DFT results

transition-state theory on r2SCAN+rVV10 gives the reaction Si-O + HF → Si-F + H-O of one molecule with one Si-O bond in amorphous CaMgSi2O6 (at one 1.62 Å bond picked for a low transition state, with the attacked Si bonded to 4 O, and the leaving O to 1 Si and 2 Mg at angles of 110° and 120° to the bond) (remark: not checked against measurements; a learned potential made the glass; other bonds change too; may be several orders of magnitude too high; the search is unsure in glasses with a metal; the highest of 2 saddles; the attacked bond doesn't fully break; no tunnelling or back reaction) a log10 of the rate per bond in s⁻¹ (in equilibrium with the gas at 1 bar, 25 °C) of 11.5.